According to DFT-PBEsol, polar o-HfO2 with 3.12% of the cations replaced by Ba and 1.56% of the O sites left vacant as compensation ((001) film, 0% biaxial strain, Hf31BaO63 SQS cell, homogeneous polarization switching with polar and spacer layers interchanged) (remark: the same calculation in r2SCAN+rVV10 missed its lab check; real films switch at far lower fields) has an intrinsic coercive field from the path's steepest slope (forward) of 16.5 MV/cm and an intrinsic coercive field from the path's steepest slope (backward) of 11.4 MV/cm.
At the r2SCAN+rVV10 level, one Cl2 molecule in amorphous silicon oxyfluoride (SiOF) whose F atomic fraction is 7% (represented by Si36F8O68) (most stable site in a single supercell, center 2.8 Å from the nearest unperturbed host atom, shortest guest–host distance d(Cl–O) = 2.82 Å, static) (remark: the glass is a bond-switching model) shows a Bader charge of the molecule of 0.01 e, a bond length in the molecule of 1.978 Å, a largest displacement of an atom of the glass of 0.24 Å and a strain energy of the glass of 0.06 eV.
At the DFT (r2SCAN) level, Ag on Y's site in orthorhombic YF3 [Pnma] (remark: this charge state isn't settled) shows a distance from the Ag atom to its nearest neighbour, F (charge +3) of 1.92 Å, a displacement of the Ag atom from the lattice site (charge +3) of 0.57 Å, a distance from the Ag atom to its nearest neighbour, F (charge +1) of 1.97 Å, a displacement of the Ag atom from the lattice site (charge +1) of 0.39 Å, a distance from the Ag atom to its nearest neighbour, F (charge 0) of 2.08 Å and a displacement of the Ag atom from the lattice site (charge 0) of 0.38 Å.
According to r2SCAN on r2SCAN+rVV10 geometries, a Si atom (bonded to 2 Cl) of gaseous silicon dichloride (SiCl2) (isolated gas-phase molecule) has a Bader charge of Si (ground state) of 1.47 e and a Bader charge of Si (with the core hole, counting its charge) of 1.49 e.
At the DFT (r2SCAN) level, Cu2Lu [Imma] (r2SCAN-relaxed structure, a < b < c) shows a ballistic conductance per area (across the (111) plane) of 0.715 ×10¹⁵ S/m².
According to hybrid DFT (HSE06), Na2Li5Sn4 [R-3m] (r2SCAN structure) has a product ρλ of resistivity and mean free path (constant mean free path, along a) of 25.1 ×10⁻¹⁶ Ω m², a product ρλ of resistivity and mean free path (constant mean free path, along c) of 506 ×10⁻¹⁶ Ω m² and a product ρλ of resistivity and mean free path (constant mean free path, from the conductivity's mean over directions) of 36.7 ×10⁻¹⁶ Ω m².
According to PBEsol (partly with r2SCAN force constants) + T-matrix and Boltzmann transport, Nb on Si's site in 4H-SiC [P63mc] (4H polytype, quasi-cubic (k) Si site, charge +1, no free-carrier scattering, 1e20 defects/cm³, averaged over directions) (remark: the same calculation in r2SCAN missed its lab check on dopants that give free carriers; the defect's scattering is probably a little low; from a small supercell, whose images affect the defect strongly) has a reduction of the lattice thermal conductivity at 300 K of 63 % and an added thermal resistivity at 300 K of 3.9 m K/kW.
According to r2SCAN + harmonic transition-state theory, near-interface oxygen vacancy in a-SiO2/a-InGaZnO4, structural model 2 (1.8 Å into the amorphous SiO2 from interface 1, total charge 0, reaction: Si-Si + NH3 → Si-NH2 + H-Si) (remark: one path at one site in one model; may include a change elsewhere in the stack; more than one step, with one saddle converged; only H's modes are counted, with one too many at the saddle; no tunnelling; not checked against measurements) has a kinetic isotope effect on the forward rate, hydrogen over deuterium (at 125 °C) of 1.1, a kinetic isotope effect on the forward rate, hydrogen over deuterium (at 400 °C) of 1.0, a kinetic isotope effect on the reverse rate, hydrogen over deuterium (at 125 °C) of 0.5 and a kinetic isotope effect on the reverse rate, hydrogen over deuterium (at 400 °C) of 0.7.
According to r2SCAN ΔSCF on r2SCAN+rVV10 geometries, a C atom (bonded to 2 F and C, and to Ru of the surface; one of 2 alike) of intact adsorbed hexafluorobutadiene on clean RuAl(110) slab (adsorption density 1.00 nm⁻²) (remark: not checked against measurements; at best metastable, as a reacted form is lower) has a core-level C 1s binding-energy shift (relative to C bonded to 2 F and C in gaseous C4F6, after adding the adsorbate-free surface's work function) of -3.68 eV, an initial-state part of the C 1s shift (relative to C bonded to 2 F and C in gaseous C4F6, after adding the adsorbate-free surface's work function) of -0.73 eV and a final-state (screening) part of the C 1s shift (relative to C bonded to 2 F and C in gaseous C4F6, after adding the adsorbate-free surface's work function) of -2.95 eV.
According to rev-vdW-DF2, SiF3CH3/Ru(0001) has a C-H bond length within the adsorbate of 1.10 Å, a C-Si bond length within the adsorbate of 1.83 Å and a longest Si-F bond length within the adsorbate of 1.60 Å.
At the HSE06+rVV10 on r2SCAN+rVV10 geometries level, one Bi atom on a perfect, vacancy-free 1H-MoS2 ML sheet (freestanding) (remark: the same calculation in r2SCAN+rVV10 missed its lab check) shows a binding energy (at its deepest site, against the free atom, positive if bound) of 0.37 eV and an energy relative to the free atom (at the transition state for passing through) of 6.56 eV.
At the scalar-relativistic r2SCAN level, an isolated pair of neutral Cl and Os atoms (lowest electronic state found, spin-unrestricted) shows an expectation value of S² (0.3 Å apart) of 0.76, an expectation value of S² (0.35 Å apart) of 0.76, an expectation value of S² (0.4 Å apart) of 0.76, an expectation value of S² (0.45 Å apart) of 0.76, an expectation value of S² (0.5 Å apart) of 0.76 and an expectation value of S² (0.6 Å apart) of 0.76.